Formula & System & Theory & Result \\
\hline
(10-14) surface of MgCl2 & ligand transfer Cl* + HCOOH → HCOO* + HCl, which hands HCOO to a top Mg atom (originally bonded to 5 Cl), 1.56 nm² slab cell & r2SCAN+rVV10 & bond distance of the new O–Mg bond in the final state 1.93 angstrom \\
bare (100) facet of MgO & ligand transfer O* + Hacac → O-H* + acac*, which hands acac to a top Mg atom (originally bonded to 5 O), 1.41 nm² slab cell & r2SCAN+rVV10 & bond distance of the new O–Mg bond in the final state 2.11 angstrom; bond distance of the new H–O bond in the final state 0.99 angstrom \\